| formula | space group | case | theory | remark | formation energy from the elements [eV/atom] | measured |
|---|---|---|---|---|---|---|
| barium tin telluride (BaSn₂Te₃) | P3̄m1, trigonal | - | mBEEF | doubtful: it includes the strain energy of another functional's geometry | -0.8 | - |
| tin sulfide (SnS₂) | Fd3̄m, cubic | - | vdW-DF-cx | doubtful: it includes the strain energy of another functional's geometry | -0.5 | SnS2 (P-3m1): formation enthalpy = -154 kJ/mol (298 K) |
| Rb2ZrCl4Br2 | I4/m | - | DFT-PBEsol | - | -2.0 | - |
| bismuth gallium tin telluride (BiGaSnTe) | R3m, rhombohedral | - | PET-OMAD-S (machine-learned potential) | doubtful: it includes the strain energy of another functional's geometry | -0.1 | - |
| tantalum rhodium antimonide (Ta₆RhSb) | P4̄m2, tetragonal | - | DFT-HSE06 | - | -0.3 | - |
| Cs₂K₂Zn₄Sb₃P | Cm, monoclinic | - | DFT-r2SCAN | - | -0.5 | - |
| zirconium tungsten telluride (ZrW₂Te₆) | P3̄1m, trigonal | - | rev-vdW-DF2 | - | -0.2 | - |
| ordered MoS₁.₅Te₀.₅ | C2/m, monoclinic | atomically thin sheet, number of layers: 1 | rVV10 | - | -0.7 | - |
| BaSrCa₂Sb₂O | I4mm, tetragonal | - | DFT-r2SCAN | - | -1.9 | - |
| BaAg3Sn | I4mm | - | PET-MAD-S 1.6 (machine-learned potential) | - | -0.3 | - |
| La-Bi compound La₃Bi₇ | Cmmm, orthorhombic | - | DFT-r2SCAN | - | -0.7 | - |
| vanadium carbide (V₃C₂) | P4/mbm, tetragonal | - | DFT (LDA) | - | -0.5 | - |
| GaB2N3 | Amm2 | - | DFT (LDA) | doubtful: it includes the strain energy of another functional's geometry | -1.0 | - |
| Mg₃SbAs₅ | Cc, monoclinic | - | PET-OMAD-S (machine-learned potential) | - | -0.3 | - |
| wulfenite (PbMoO₄) | I4₁/a, tetragonal | - | MS2 | doubtful: it includes the strain energy of another functional's geometry | -1.8 | formation enthalpy = -1051.9 kJ/mol (wulfenite, 298.15 K) |
| Ba₂SnPbRh₂Ge₄ | Amm2, orthorhombic | - | DFT-PBEsol | - | -0.6 | - |
| indium tantalum niobium oxide (In₂TaNbO₈) | P2, monoclinic | - | DFT-PBEsol | - | -2.4 | - |
| Cr-Fe-Co compound CrFeCo₂ | C2/m, monoclinic | - | DFT-r2SCAN | doubtful: it includes the strain energy of another functional's geometry | 0.4 | - |
| Y-Rh-Au compound Y₄Rh₂Au | R3̄m, rhombohedral | - | PET-MAD-S 1.6 (machine-learned potential) | - | -0.8 | - |
| SiSbTe₃ | R3̄, rhombohedral | atomically thin sheet, number of layers: 1 | DFT (LDA) | doubtful: it includes the strain energy of another functional's geometry | 0.0 | - |
| Co-Ni-Al compound CoNi₄Al₅ | C2/m, monoclinic | - | DFT-r2SCAN | - | -0.6 | - |
| strontium scandium phosphide (SrScP) | P4/nmm, tetragonal | - | PET-OMAD-S (machine-learned potential) | - | -0.9 | - |
| Mg-Ir-Ag compound Mg₆Ir₂Ag | P3̄m1, trigonal | - | optB86b-vdW | doubtful: it includes the strain energy of another functional's geometry | -0.3 | - |
| yttrium iridium aluminum boride (Y₂Ir₆Al₃B) | P6̄m2, hexagonal | - | PET-OMat-S (machine-learned potential) | - | -0.7 | - |
| MoRu2Ni | Imm2 | - | r2SCAN+rVV10 | doubtful: it includes the strain energy of another functional's geometry | 0.1 | - |
| barium tungsten oxide (Ba₃W₂O₉) | R3̄c, rhombohedral | - | DFT-HSE06 | - | -2.7 | - |
| Ru-Al compound RuAl₁₂ | Im3̄, cubic | - | r2SCAN+rVV10 | - | -0.2 | - |
| Cu3AgO4 | Fmmm | - | SevenNet-0 (machine-learned potential) | - | -0.5 | - |
| Na₂LaYTe₃S | Pm, monoclinic | - | DFT-r2SCAN | - | -1.7 | - |
| AgTeCl₃F₃ | Fmm2, orthorhombic | - | DFT-PBEsol | - | -1.1 | - |
| Cs-Rb-Cd-Sn compound CsRb₃Cd₂Sn₂ | Pm, monoclinic | - | DFT-r2SCAN | - | -0.3 | - |
| Hf2AgPdCu2 | I4/mmm | - | DFT-HSE06 | - | -0.3 | - |